First-principles data

Calculations on the Al$_\text{Mg}$ defect in MgZr$_4$Cu (P4/mmm) (site fraction 1/4) with r²SCAN+SOC yield a ΔE$_{sub}$ of -0.66 eV.